{"formula": "InGaAl₄P₂As₄", "sg": "Pmm2, No. 25", "case": "superlattice with a 1 + 1 repeat", "xc": "PBE0@PBE", "remark": "doubtful: differences from other cells or methods may come from unequal k-meshes, smearings or other settings", "calculated bandgap [eV]": 2.77}
{"formula": "WC-type niobium nitride", "sg": "P6̄m2, No. 187", "xc": "WC", "near-Fermi-level density of states (DOS, window half-width ≈ 0.4 eV) [states/eV per atom]": 0.133}
{"formula": "SnSiO₄", "sg": "F4̄3m, No. 216", "xc": "r2SCAN meta-GGA", "calculated bandgap [eV]": 3.75}
{"formula": "KNaAu2", "sg": "P4/mmm", "xc": "GGA-PBE", "remark": "doubtful", "near-Fermi-level density of states (DOS, window half-width ≈ 0.4 eV) [states/eV per atom]": 0.155}
{"formula": "CoPdNi2Ge2Si2", "sg": "Pmm2", "case": "1 + 1 superlattice", "xc": "LDA (VWN)", "calculated bandgap [eV]": 0.00}
{"formula": "bismuth telluride", "case": "2D sheet, 2L, θ = 180°, Te aligned over a deeper Te atom", "xc": "r2SCAN+rVV10", "ionization potential (IP) [eV]": 5.32}
{"formula": "NaAgCl2", "sg": "P4/mmm", "case": "1 + 1 superlattice", "xc": "r2SCAN+D3(BJ)", "hole effective mass m_h* harmonically averaged over directions [m_e]": 0.692}
{"formula": "lanthanum yttrium bromide (LaYBr₆)", "sg": "P6̄, No. 174", "xc": "GGA-PBE", "remark": "doubtful", "hole effective mass m_h* harmonically averaged over directions [m_e]": 0.849}
{"formula": "GeNbCSn", "sg": "P3m1, No. 156", "xc": "PW91", "near-Fermi-level density of states (DOS, window half-width ≈ 0.4 eV) [states/eV per atom]": 0.667}
{"formula": "tungsten ditelluride", "case": "2D sheet, bilayer, 180° twist, Te on top of Te", "xc": "HSE06 hybrid DFT", "calculated bandgap [eV]": 1.62}
{"formula": "VW", "sg": "P4/nmm", "case": "2 + 2 superlattice", "xc": "DFT-LDA", "calculated bandgap [eV]": 0.00}
{"formula": "InGaPSb", "sg": "P3m1, No. 156", "xc": "DFT-LDA", "mean atomic volume [Å³/atom]": 26.4}